PBEsol predicts that a (010)-oriented monoclinic LiSbSe2 surface (Cm) (11.2 Å thick film) (remark: doubtful: it includes the strain energy of another functional's geometry) has a surface energy σ of 0.22 J/m². PET-OMat-S (machine-learned potential) predicts that trigonal Ga2InMn3Ni6 (P-3m1) has a c11 of 252.7 GPa, a c12 of 111.8 GPa, a c13 of 85.17 GPa, a c33 of 260.3 GPa and a c44 of 32.46 GPa.